Zr2Pt2Al (P4/mbm) was studied in r²SCAN, where its formation energy equals -1.04 eV atom⁻¹.
Within r²SCAN, Ag1 Au4 Sr1 (No. 216) is found to have a formation energy of -0.44 eV atom⁻¹.
Cl2 Ge1 Sm1 Tb1 (No. 156) was studied in r2SCAN+rVV10, where its formation energy equals -1.96 eV atom⁻¹.
Y3AsSe6 (Cmc21) was studied in r2SCAN+rVV10, where its formation energy equals -1.61 eV atom⁻¹.
Within r²SCAN, Rh3 Si1 (No. 140) is found to have a formation energy of -0.52 eV atom⁻¹.
Within r²SCAN, Ca3 Ni2 Si3 (No. 63) is found to have a formation energy of -0.53 eV atom⁻¹.
K4 Se8 U3 Zr1 (No. 166) was studied in r2SCAN+rVV10, where its formation energy equals -1.60 eV atom⁻¹.
La2BiO5 (C2) was studied in r²SCAN, where its formation energy equals -2.70 eV atom⁻¹.
Pd1 Zn5 (No. 59) was studied in r²SCAN, where its formation energy equals -0.23 eV atom⁻¹.
Within r2SCAN+U, Cr1 O6 Pb1 Re1 (No. 149) is found to have a formation energy of -1.90 eV atom⁻¹.
Within r²SCAN, Na3Y3ZrS8 (R-3m) is found to have a formation energy of -2.08 eV atom⁻¹.
Nd1 Ru1 Si1 (No. 129) was studied in r²SCAN, where its formation energy equals -0.83 eV atom⁻¹.